hybrid DFT (HSE06) run on BeCdZnTe3 in P3m1, (11-20) surface, 4.3 Å film finished: E_vac − E_CBM = 2.82 eV
optB88-vdW run on SnIr2La5 in Fmmm, neutral interstitial tin, 32-atom cell, from the pure elements (remark: doubtful: it includes the strain energy of another functional's geometry) finished: ΔEf = 0.36 eV